Calculated properties

gas-phase ion-pair formation e⁻ + ScCl3(NMe3) → ScCl2(NMe3)⁺ + Cl⁻ + e⁻ / r²SCAN-D4//ωB97X-D3(BJ) (remark: not checked against measurements) / 0 K thermochemical limit for the reaction: 7.67 eV
gas-phase dissociative ionization e⁻ + SnMe3(NiPr2) → SnMe3⁺ + NiPr2 + 2 e⁻ / r²SCAN-D4//ωB97X-D3(BJ) (remark: not checked against measurements) / 0 K thermochemical limit for the reaction: 8.74 eV
the gas-phase ion-pair formation e⁻ + TiCl3(Me-amd) → TiCl3⁻ + Me-amd⁺ (rearranged) + e⁻, Me-amd: N,N'-dimethylacetamidinato / ωB97M-V//ωB97X-D3(BJ) (remark: not checked against measurements) / 0 K thermochemical limit for the reaction: 9.35 eV
gas-phase dissociative ionization e⁻ + Si(NMe2)3(OiPr) → Si(NMe2)2(OiPr) + NMe2⁺ (rearranged) + 2 e⁻ / PBE0-D3(BJ)//ωB97X-D3(BJ) (remark: not checked against measurements) / 0 K thermochemical limit for the reaction: 9.94 eV